First-principles data

Compound	Space group	Method	Average spin moment m_s per Ru site including the moments it induces [μ_B]
Ba2HoRuO6	Fm-3m	DFT (r2SCAN)	2.89